* AlHI2/RhAl(110) with mixed Al/Rh termination: optB88-vdW//rev-vdW-DF2 (remark: the same calculation in rev-vdW-DF2 missed its lab check on binding energies; a bond is so stretched that an adsorbate may be little more than its pieces; some starts fell apart, so it may be short-lived) ΔG_ads (harmonic approximation, 200 °C, 10 Pa) -1.62 eV, ΔG_ads (harmonic approximation, 300 °C, 10 Pa) -1.36 eV, ΔG_ads (harmonic approximation, 400 °C, 10 Pa) -1.10 eV
* adsorbed MoOI2 on Mo(321): r2SCAN+rVV10//rev-vdW-DF2 (remark: the same calculation in rev-vdW-DF2 missed its lab check on binding energies; a bond is so stretched that an adsorbate may be little more than its pieces; some starts fell apart, so it may be short-lived) ΔG_ads (harmonic approximation, 200 °C, 10 Pa) -6.33 eV, ΔG_ads (harmonic approximation, 300 °C, 10 Pa) -6.03 eV, ΔG_ads (harmonic approximation, 400 °C, 10 Pa) -5.73 eV
* NiCp(NO) adsorbed on Al/Ni-terminated NiAl(110): r2SCAN+rVV10//rev-vdW-DF2 (remark: the same calculation in rev-vdW-DF2 missed its lab check on binding energies) ΔG_ads (harmonic approximation, 200 °C, 10 Pa) -1.17 eV, ΔG_ads (harmonic approximation, 300 °C, 10 Pa) -0.90 eV, ΔG_ads (harmonic approximation, 400 °C, 10 Pa) -0.62 eV
* adsorbed O2 on Ru(10-15): optB88-vdW//rev-vdW-DF2 (remark: the same calculation in rev-vdW-DF2 missed its lab check on binding energies; some starts fell apart, so it may be short-lived) ΔG_ads (harmonic approximation, 200 °C, 10 Pa) -1.68 eV, ΔG_ads (harmonic approximation, 300 °C, 10 Pa) -1.44 eV, ΔG_ads (harmonic approximation, 400 °C, 10 Pa) -1.20 eV
* cod adsorbed on Si-terminated IrSi(011) (axes b < a < c), cod: 1,5-cyclooctadiene: optB88-vdW//rev-vdW-DF2 (remark: the same calculation in rev-vdW-DF2 missed its lab check on binding energies) ΔG_ads (harmonic approximation, 200 °C, 10 Pa) -0.13 eV, ΔG_ads (harmonic approximation, 300 °C, 10 Pa) 0.19 eV, ΔG_ads (harmonic approximation, 400 °C, 10 Pa) 0.50 eV
* cyclo[CH(SiCl3)CHCHCHCH] adsorbed on Co/Si-terminated CoSi(100): rev-vdW-DF2 (remark: this method missed its lab check on binding energies) ΔG_ads (harmonic approximation, 200 °C, 10 Pa) -0.13 eV, ΔG_ads (harmonic approximation, 300 °C, 10 Pa) 0.17 eV, ΔG_ads (harmonic approximation, 400 °C, 10 Pa) 0.46 eV
* CO2/NiSi(010) (Ni/Si-terminated, axis convention b < a < c): optB88-vdW//rev-vdW-DF2 (remark: the same calculation in rev-vdW-DF2 missed its lab check on binding energies) ΔG_ads (harmonic approximation, 200 °C, 10 Pa) 0.09 eV, ΔG_ads (harmonic approximation, 300 °C, 10 Pa) 0.33 eV, ΔG_ads (harmonic approximation, 400 °C, 10 Pa) 0.56 eV
* IrF3/IrAl(110) with mixed Al/Ir termination: RPBE//rev-vdW-DF2 (remark: the same calculation in rev-vdW-DF2 missed its lab check on binding energies) ΔG_ads (harmonic approximation, 200 °C, 10 Pa) -2.77 eV, ΔG_ads (harmonic approximation, 300 °C, 10 Pa) -2.47 eV, ΔG_ads (harmonic approximation, 400 °C, 10 Pa) -2.17 eV
* SiI3CH2CHCH2* on the Si-terminated RhSi(011) surface (MnP structure type, axes b < a < c): rev-vdW-DF2 (remark: this method missed its lab check on binding energies) ΔG_ads (harmonic approximation, 200 °C, 10 Pa) 0.11 eV, ΔG_ads (harmonic approximation, 300 °C, 10 Pa) 0.44 eV, ΔG_ads (harmonic approximation, 400 °C, 10 Pa) 0.76 eV
* Al(CH3CH(CH2)CH3)2Cp adsorbed on Al-terminated Al3Ta(110): optB88-vdW//rev-vdW-DF2 (remark: the same calculation in rev-vdW-DF2 missed its lab check on binding energies; some starts fell apart, so it may be short-lived) ΔG_ads (harmonic approximation, 200 °C, 10 Pa) 0.39 eV, ΔG_ads (harmonic approximation, 300 °C, 10 Pa) 0.71 eV, ΔG_ads (harmonic approximation, 400 °C, 10 Pa) 1.02 eV
* Si2Cl6 adsorbed on Si-terminated PtSi(011) (axes b < a < c): r2SCAN+rVV10//rev-vdW-DF2 (remark: the same calculation in rev-vdW-DF2 missed its lab check on binding energies) ΔG_ads (harmonic approximation, 200 °C, 10 Pa) 0.73 eV, ΔG_ads (harmonic approximation, 300 °C, 10 Pa) 0.99 eV, ΔG_ads (harmonic approximation, 400 °C, 10 Pa) 1.24 eV
* Ti(C6H6)2 surface species on an Al3Ti(110) slab with aluminum termination: rev-vdW-DF2 (remark: this method missed its lab check on binding energies) ΔG_ads (harmonic approximation, 200 °C, 10 Pa) 0.52 eV, ΔG_ads (harmonic approximation, 300 °C, 10 Pa) 0.78 eV, ΔG_ads (harmonic approximation, 400 °C, 10 Pa) 1.03 eV
* CoH(PF3)4 surface species on a CoSi2(111) slab with silicon termination: optB88-vdW//rev-vdW-DF2 (remark: the same calculation in rev-vdW-DF2 missed its lab check on binding energies) ΔG_ads (harmonic approximation, 200 °C, 10 Pa) 0.63 eV, ΔG_ads (harmonic approximation, 300 °C, 10 Pa) 0.90 eV, ΔG_ads (harmonic approximation, 400 °C, 10 Pa) 1.17 eV
* CH3 on Si-terminated tetragonal WSi2(112): r2SCAN+rVV10//rev-vdW-DF2 (remark: the same calculation in rev-vdW-DF2 missed its lab check on binding energies) ΔG_ads (harmonic approximation, 200 °C, 10 Pa) -1.63 eV, ΔG_ads (harmonic approximation, 300 °C, 10 Pa) -1.39 eV, ΔG_ads (harmonic approximation, 400 °C, 10 Pa) -1.16 eV
* TiI4 adsorbed on Si/Ti-terminated C54-TiSi2(131) (axes a < b < c): r2SCAN+rVV10//rev-vdW-DF2 (remark: the same calculation in rev-vdW-DF2 missed its lab check on binding energies; some starts fell apart, so it may be short-lived) ΔG_ads (harmonic approximation, 200 °C, 10 Pa) -2.82 eV, ΔG_ads (harmonic approximation, 300 °C, 10 Pa) -2.53 eV, ΔG_ads (harmonic approximation, 400 °C, 10 Pa) -2.25 eV
* TaF5 surface species on a TaSi2(10-12) slab with silicon termination: r2SCAN+rVV10//rev-vdW-DF2 (remark: the same calculation in rev-vdW-DF2 missed its lab check on binding energies) ΔG_ads (harmonic approximation, 200 °C, 10 Pa) 0.31 eV, ΔG_ads (harmonic approximation, 300 °C, 10 Pa) 0.55 eV, ΔG_ads (harmonic approximation, 400 °C, 10 Pa) 0.79 eV